compound & symmetry & case & functional & remark & result \\
\hline
gaseous RuEt(CO)⁻ & - & singlet, anion of: carbonyl(ethyl)ruthenium & PBE0-D3(BJ)//ωB97X-D3(BJ) & a ground state's spin is unsure & singlet–triplet electronic energy gap (E_T − E_S) 0.02 eV \\
elemental silver & Fm3̄m & free-standing (111) slab, 1.19 nm thick,, at 300 K, for charge transport in the [101̄] direction in a slab of 5 atomic planes & PBEsol on rescaled r2SCAN geometries & not checked against measurements & conductance per unit width in the ballistic limit 14.0 G₀/nm; Sharvin conductance per unit cross section G_Sh/A 0.927 ×10¹⁵ S/m²; bulk-normalized ballistic conductance per area 1.00; relative conductivity σ/σ_bulk (constant-τ approximation, same τ for both) 0.955 \\
otherwise bare amorphous InGaZnO₄ slab carrying 6.0 adsorbed HF per nm² & - & 1.16 nm² surface cell & r2SCAN+rVV10 & a rebuilt layer, which a real surface needn't reach; one patch of a glass that a learned potential made & q_In from Bader analysis before modification, averaged over surface In that will bond to 1 added F 1.93 e; avg. Bader partial charge, surface In carrying 1 added F, after modification 2.00 e; d_bb(In–O), mean over intact back bonds, before modification, surface In bonded to 1 added F 2.134 Å; mean bond distance from surface In carrying 1 added F to its back-bonded O neighbours, intact bonds, after modification 2.139 Å \\
gas-phase dissociative electron attachment e⁻ + AlMe3(OMe2) → AlMe2(OMe2) + CH3⁻ & - & - & PBE0-D3(BJ)//ωB97X-D3(BJ) & not checked against measurements & minimum energy thermochemically required for the reaction at 0 K 3.60 eV \\